Calculated properties

Q: What does r2SCAN give for B4N3P (space group Cm)?
A: The shortest B–X distance (X in the first shell) is 1.580 Å and the longest B bond length in the first coordination shell is 1.795 Å.

Task: estimate the PBEsol result for B3N2P (space group Cm).
Answer: shortest B–X distance (X in the first shell) 1.543 Å and longest B bond length in the first coordination shell 1.675 Å

Task: estimate the rev-vdW-DF2 result for AlBN2 (space group Cm).
Answer: shortest B–X distance (X in the first shell) 1.439 Å and longest B bond length in the first coordination shell 1.536 Å

Task: estimate the PBE result for CoFe2MnB2 (space group Cm).
Answer: shortest B–X distance (X in the first shell) 2.086 Å and longest B bond length in the first coordination shell 2.168 Å